First-principles data

Formula & Symmetry & Functional & B$_0$ [GPa] \\
\hline
Al$_3$GaSe$_2$S$_2$ & Cm & PET-MAD-S 1.6+D3(BJ) (machine-learned potential) & 24 \\
LiCu$_3$AgZn$_4$ & Imm2 & SevenNet-0 (machine-learned potential) & 77 \\
Ca2RuH6 & Fm-3m & WC & 60 \\
Ca4Rh2Zn3 & C2/m & PET-OMat-S (machine-learned potential) & 40 \\
CsRbSr$_2$Cl$_6$ & Cmmm & HSE06 & 21 \\
VTa$_3$NbC$_5$ & R3m & PET-OMat-S (machine-learned potential) & 302 \\
In$_3$GaSbAs$_3$ & Pm & GGA-PBEsol & 28 \\
TiRhCoZn & F-43m & GGA-PBEsol & 208 \\